Calculated properties

Crystal	Space group	Method	ΔHf [eV atom⁻¹]
Ni2 Pt2 V1	No. 15	r²SCAN	-0.3